Task: estimate the r2SCAN result for a F–N defect pair (F_O–N_O) in monoclinic IGZO (P2/m) (Ga and Zn ordered in rows, charge 0, on the O site with 2 Ga at 1.88 to 2.15 Å and 2 Zn at 1.97 Å and the O site with 2 Ga at 1.89 to 1.90 Å and 2 Zn at 1.99 to 2.34 Å, atom: F with 1 Ga at 1.92 Å and 2 Zn at 2.06 to 2.22 Å, part of the defect).
Answer: Bader charge of F (ground state) -0.81 e

Q: What does r2SCAN on r2SCAN+rVV10 geometries give for an F atom (in C4F5; bonded to C; F-C 1.30 Å; one of 2 alike) of reacted hexafluorobutadiene (split into C4F5 (on Hf and O) and F (on Hf)) on clean (-111) face of HfO2 in the monoclinic phase (coverage 0.76 × 10¹⁴ cm⁻²) (remark: other products may be lower)?
A: The Bader charge of F (ground state) is -0.63 e, the Bader charge of F (with the core hole, counting its charge) is 0.08 e, the adsorbate's gain of Bader electrons with the core hole (which overstates the charge transfer) is 0.15 and the range of the initial-state F 1s shifts over the like atoms (highest less lowest) is 0.06 eV.